Computed values

r2SCAN+rVV10 run on yttrium scandium gold antimonide (YSc2Au3Sb4) (#122) finished: shear modulus = 39 GPa, Young's modulus = 103 GPa
DFT-r2SCAN run on barium hafnium niobium oxide (Ba2HfNbO6) (#225) finished: shear modulus = 95 GPa, Young's modulus = 241 GPa
DFT-r2SCAN run on Re2Os4Ir (P63/mmc) finished: shear modulus = 254 GPa, Young's modulus = 632 GPa
r2SCAN+rVV10 run on Er4HfAs2Se2S (Immm) finished: shear modulus = 50 GPa, Young's modulus = 129 GPa